Computed values

When initially bare Cu2O(111), after adsorbing 0.8 HCl per nm² (1.24 nm² cell) is calculated with r2SCAN+rVV10 (remark: a rebuilt layer, which a real surface needn't reach; from a provisional projection; its electronic state is in doubt), the mean Cl-Cu ICOHP for added chlorine bonded to 2 Cu is -2.36 eV and the mean Cl-Cu bond order (ICOBI) for added Cl bonded to 2 Cu is 0.35.